First-principles data

compound	symmetry	theory	formation energy [eV/atom]
calcium copper nitride (CaCuN)	C2/c	r²SCAN	-0.63